When a F-on-O substitution paired with a C-on-O substitution in HZO (Pc) (polar orthorhombic phase, Hf and Zr in alternate (001) planes, charge 0, spin 1/2, on the O site with 1 Hf and 2 Zr at a mean 2.11 Å and the O site with 2 Hf and 2 Zr at a mean 2.19 Å, about C1 symmetry, nucleus: Zr with 6 O at 2.04 to 2.32 Å and 1 C at 2.22 Å, 2.22 Å from the atom with the most spin) is calculated with HSE06 hybrid DFT (remark: this charge is never the stable one), the atomic f spin population ρf (PAW sphere) is 0.001 electrons.